compound & symmetry & functional & result \\
\hline
As$_3$Sb$_2$TeY$_6$ & #12 & r2SCAN+rVV10 & density of states at the Fermi level 0.18 per eV per atom \\
BaMn$_2$O$_7$Tb$_2$ & #12 & r2SCAN+U & closest Mn–O contact distance 1.96 angstrom; closest Tb–O contact distance 2.19 angstrom; closest Ba–O contact distance 2.68 angstrom \\